Within r2SCAN+rVV10, the FePt2Ni (100) surface (space group I-4m2) (7.4 Å thick layer) is found to have an electronic density of states near the Fermi level (within about 0.2 eV) of 0.857 states/eV per atom, a spin polarisation in the vicinity of the Fermi level of -51.81 % and a maximum local spin moment of 3.457 μ_B. A (11-20)-oriented slab of Ti2SnN (thickness: approx. 8 Å, indexing: ordered cell, substitution: Pb for outermost Sn) was studied in SOGGA, where its electronic density of states near the Fermi level (within about 0.2 eV) equals 0.649 states/eV per atom. Within rVV10, a 2D slab of ordered WSe0.5Te1.5 (space group Pm) (2L) is found to have an electronic density of states near the Fermi level (within about 0.2 eV) of 0.213 states/eV per atom. Within HSE06, HfRhNiZn (space group I-4m2) is found to have an electronic density of states near the Fermi level (within about 0.2 eV) of 0.263 states/eV per atom and a Fermi velocity averaged over the Fermi surface of 7.468 10⁵ m/s. the Ti6O (010) surface (space group Cmmm) (8.1 Å thick layer) was studied in vdW-DF-cx, where its electronic density of states near the Fermi level (within about 0.2 eV) equals 1.397 states/eV per atom. the LaInAl (11-20) surface (space group P-6m2) (7.1 Å thick layer) was studied in AM05, where its electronic density of states near the Fermi level (within about 0.2 eV) equals 0.890 states/eV per atom. Within HSE06, the Fe3AlGe (10-11) surface (space group R-3m) (8.4 Å thick layer) is found to have an electronic density of states near the Fermi level (within about 0.2 eV) of 0.416 states/eV per atom, a spin polarisation in the vicinity of the Fermi level of 0.07 % and a maximum local spin moment of 2.838 μ_B. the La2PtPd2 (001) surface (space group Immm) (8.0 Å thick layer) was studied in HSE12s+SOC, where its electronic density of states near the Fermi level (within about 0.2 eV) equals 0.629 states/eV per atom. Within PBEsol, the Sc3CoCu2 (010) surface (space group Cmmm) (6.7 Å thick layer) is found to have an electronic density of states near the Fermi level (within about 0.2 eV) of 0.739 states/eV per atom and a spin polarisation in the vicinity of the Fermi level of -1.50 %. Within r2SCAN+SOC, the ordered Hf0.5Zr0.5B2 (11-20) surface (space group P6/mmm) (7.9 Å thick layer) is found to have an electronic density of states near the Fermi level (within about 0.2 eV) of 0.381 states/eV per atom. Ta6Nb (space group R-3) was studied in HSE06, where its electronic density of states near the Fermi level (within about 0.2 eV) equals 1.170 states/eV per atom. Within PBEsol, FePt5 (space group P4/mmm) is found to have an electronic density of states near the Fermi level (within about 0.2 eV) of 1.343 states/eV per atom, a spin polarisation in the vicinity of the Fermi level of 6.34 % and a maximum local spin moment of 2.932 μ_B. A (100)-oriented slab of TaNb8 (t ≈ 10 Å, outermost Nb atoms replaced with Hf) was studied in r2SCAN, where its electronic density of states near the Fermi level (within about 0.2 eV) equals 1.212 states/eV per atom. the V4Ru4Ir5 (100) surface (space group I4/m) (9.7 Å thick layer) was studied in PBEsol, where its electronic density of states near the Fermi level (within about 0.2 eV) equals 1.040 states/eV per atom. A (010) film of CrIrNi (about 8 Å thick (on the ordered crystal's own axes), with V for the outermost Cr) was studied in LDA, where its electronic density of states near the Fermi level (within about 0.2 eV) equals 0.998 states/eV per atom. the MgZr2 (10-11) surface (space group C2/m) (10.9 Å thick layer) was studied in PBEsol, where its electronic density of states near the Fermi level (within about 0.2 eV) equals 0.975 states/eV per atom.